First-principles data

| compound | system | functional | remark | NQCC C_Q for ¹⁷O [MHz] | quadrupolar asymmetry |
|---|---|---|---|---|---|
| amorphous InGaZnO₄ generated with a cooling rate of 270 K/ps | O atom (bonded to 2 In and 1 Ga; 3.39 Å from the defect) at interstitial H (charge -1; as a hydroxyl; nearest metals Ga at 2.3 Å, Ga at 2.6 Å, In at 2.9 Å, Ga at 2.9 Å and Zn at 3.0 Å) | DFT (r2SCAN) | such values missed their lab check; a learned potential made the glass; metals trap two of the electrons, and in HSE06 such forms are almost never as stable as charge +1; includes a lasting rearrangement of the glass | 5.79 | 0.17 |